| Crystal | Symmetry | Functional | Atomic volume [Å³/atom] |
|---|---|---|---|
| LuGaAl2O6 | Cm, monoclinic | PET-OMat-S (machine-learned potential) | 11.5 |
| HfZr2VS8 | P-4m2 | DFT-PBE | 19.8 |